compound; space group; system; method; remark; result
Nb5W4Al; P4/mmm; -; GGA-PBEsol; -; "elastic tensor component C33 340.9 GPa; elastic tensor component C44 78.89 GPa; VRH Poisson's ratio 0.328; longitudinal wave velocity of the polycrystalline aggregate 5.234 km/s; S-wave velocity of the polycrystalline material 2.648 km/s; Debye characteristic temperature from elastic data 347.2 K"
AgFeRh4AlGa; I-4m2; -; HSE06; doubtful: it includes the strain energy of another functional's geometry; formation energy referenced to the P4/mmm phases of AgFeRh4Al2 and AgFeRh4Ga2 -0.723 meV per atom
Sn4S6SeTe; R3m; neutral interstitial tellurium (Te(i)), 24-atom simulation cell, with respect to the elemental phases; r²SCAN+D3(BJ); doubtful; formation enthalpy 1.87 eV
CdZn3S2Se2; R3m; neutral vacancy on the cadmium sublattice (V(Cd)), 32-atom simulation cell, with respect to the elemental phases; vdW-DF-C09; doubtful: it includes the strain energy of another functional's geometry; formation enthalpy 3.42 eV
(10-10) Au7In6Sb2 surface; P-3m1; film 7.9 angstroms in thickness; SOGGA; doubtful: it includes the strain energy of another functional's geometry; surface energy 0.64 J/m²
(010) RbLiCdS2 surface; C2/m; film 4.2 angstroms in thickness; r²SCAN+D3(BJ)-ATM; -; E_vac − E_CBM 2.13 eV
W2MoSi5C8; R3m; Ge substituting for C (site 1 of 8), 4.17% Ge; HSE06; doubtful: the cells may differ in a second way, such as a distortion that only some of them made, so their differences needn't come from the stated change; near-Fermi-level density of states (DOS, window half-width ≈ 0.4 eV) 0.224 states/eV per atom
Pd4Zn2GaSn; P4/mmm; -; LDA; -; near-Fermi-level density of states (DOS, window half-width ≈ 0.4 eV) 0.409 states/eV per atom